compound  symmetry  theory  largest thickness-shear coupling k² [%]  maximum effective transverse piezoelectric stress constant of a clamped thin film [C/m²]  maximum piezoelectric energy-harvesting figure of merit (FOM) [GPa]
Sr2BiIn3O8  R3m  r2SCAN  8.6  0.86  7.9